Simulation summary

DFT-r2SCAN run on La2CuZn (space group P4/mmm) finished: volume = 25.4 Å³/atom